| compound | system | theory | remark | result |
|---|---|---|---|---|
| antimony(III) telluride | lattice Te atom given an initial recoil energy, tetradymite, 140-atom cell, T = 0 K, lattice relaxed with r2SCAN+rVV10, knock-on atom with 3 Sb neighbours, direction about 3° from pointing straight away from one of them, 86° from pointing straight at a bonded neighbour, 122° to the c axis, 1.2 Å miss distance from the Te atom 3.7 Å ahead | r2SCAN molecular dynamics | - | largest single-atom E_kin excluding the struck atom, following a recoil of 6.91 eV 1.8 eV; largest single-atom E_kin excluding the struck atom, following a recoil of 8.29 eV 2.4 eV; largest single-atom E_kin excluding the struck atom, following a recoil of 9.95 eV 3.2 eV; largest single-atom E_kin excluding the struck atom, following a recoil of 10.9 eV 3.6 eV; largest single-atom E_kin excluding the struck atom, following a recoil of 11.9 eV 4.1 eV |
| Cl_i in a-In-Ga-Zn-O (In:Ga:Zn = 2:1:1) | site average | HSE06 hybrid DFT | a learned potential made the glass; not checked against measurements; a lower hop is often missed; one hop doesn't show how mobile it is; the sites that gave a value needn't be typical | minimum single-hop activation energy for Cl migration, q = -1 1.64 eV |
| dissociation step cyclo[C(CH2CH3)(SiH)CHCHCHCH]_ads → CpEt_ads + SiH_ads on the CoSi2(110) slab with Co and Si in its terminating layer | - | harmonic transition-state theory on r2SCAN+rVV10//rev-vdW-DF2 | the same calculation in rev-vdW-DF2 missed its lab check on barriers | log10 of the rate constant of the forward reaction in s⁻¹ at 200 °C 8.5; log10 of the rate constant of the forward reaction in s⁻¹ at 300 °C 9.4; log10 of the rate constant of the forward reaction in s⁻¹ at 400 °C 10.1; log10 of the reverse rate constant in s⁻¹ at 300 °C, per site at unit coverages 1.4 |
| amorphous In-Ga-Zn-O (In:Ga:Zn = 5:1:6) | O atom (bonded to 2 In and 2 Zn; 2.91 Å from the defect) at an O vacancy holding one H (charge -1; as H on metal; the missing O was bonded to 4 In; nearest metals In at 1.5 Å, In at 2.1 Å, In at 2.2 Å, In at 2.5 Å and Zn at 3.7 Å) | r2SCAN meta-GGA | such values missed their lab check; a learned potential made the glass; it may ionize in a larger cell; metals trap two of the electrons, and in HSE06 such forms are almost never as stable as charge +1 | oxygen-17 quadrupolar coupling C_Q -2.88 MHz; electric field gradient asymmetry parameter 0.56 |
| reaction Cu(iPr-amd)* + H* → Cu* + HiPr-amd* on Al-terminated θ-CuAl2(001) precovered with 16.4 H per nm² | 1.83 nm² cell, HiPr-amd: N,N'-diisopropylacetamidine, iPr-amd: N,N'-diisopropylacetamidinate | harmonic transition-state theory on rev-vdW-DF2 | this method missed its lab check on clean surfaces' barriers; the surface itself rearranges; the layer rearranges into a higher form than its reference, and a lower one may exist; the barrier may be too high, as the path starts above the reactants' lowest state; may include a further rebuilding of the surface; the barrier may be too low, as DFT didn't follow the whole path; may be too fast, as any rise to the separated fragments isn't counted | log₁₀(k1/s⁻¹), forward step, per site with θ = 1 for each adsorbed reactant, T = 200 °C -10.3; log₁₀(k1/s⁻¹), forward step, per site with θ = 1 for each adsorbed reactant, T = 300 °C -6.2; log₁₀(k1/s⁻¹), forward step, per site with θ = 1 for each adsorbed reactant, T = 400 °C -3.2 |
| 2H-molybdenum disulphide | N–W defect pair (NS–WMo), 2H polytype, at the measured lattice, charge 0, Cs symmetry, local vibrational mode: the 2nd highest of 3 | RPBE | - | wave number within the harmonic approximation 559 cm-1 |
| the reaction cyclo[C(O)CCH2CHCCCH2CH2]* + O* → cyclo[C(O)CCHCHCCCH2CH2]* + OH* on Ir(100) | - | RPBE//rev-vdW-DF2 | - | E_act vs. separately adsorbed reactants 1.41 eV |
| clean Rh(111) | ordered monolayer of the thiol C12H23F3S (R-SH → RS* + ½ H2, R = 12,12,12-trifluorododecyl), 3.22 molecules/nm², 1 per cell | optB88-vdW on rev-vdW-DF2 geometries | not checked against measurements; noisy by about 0.05 eV | WF of the uncoated surface 5.47 eV |